Simulation summary

## amorphous 4:1:1 indium-gallium-zinc oxide, In atom (bonded to 5 O; to 4 O without the defect; 2.70 Å from the defect) at an O vacancy holding two H (charge +2; as one H on metal and a hydroxyl; the missing O was bonded to 4 In; nearest metals In at 2.1 Å, In at 2.3 Å, In at 2.5 Å, In at 2.6 Å and Ga at 3.3 Å)
r2SCAN results
remark: such values missed their lab check, which had only other elements; a learned potential made the glass; the sign means little, as η is near 1
¹¹⁵In NQCC (C_Q): 276 MHz
quadrupolar asymmetry parameter ηQ: 0.98

## wurtzite zinc(II) oxide (space group P6₃mc, no. 186), Liᵢ-Li_Zn pair, charge 0, Cs symmetry, local vibrational mode: the 8th highest of 8, in a phonon gap
r2SCAN results
remark: the structure may be metastable in r2SCAN
fractional contribution to the mode kinetic energy from a Zn neighbour 2.66 Å away from the Li of the defect: 0.03
fractional contribution to the mode kinetic energy from a Zn neighbour 2.48 Å away from the Li of the defect: 0.03